| Compound | System | Functional | Remark | ¹⁷O QCC (C_Q) [MHz] | Asymmetry η_Q of the quadrupole coupling tensor |
|---|---|---|---|---|---|
| amorphous InGaZnO4 (cooled at 270 K/ps) | O atom (bonded to 2 In, 1 Ga and 1 Zn at 1.89 to 2.24 Å), defect-free, quenched sample 8 | r2SCAN | such values missed their lab check; a learned potential made the glass | -3.17 | 0.82 |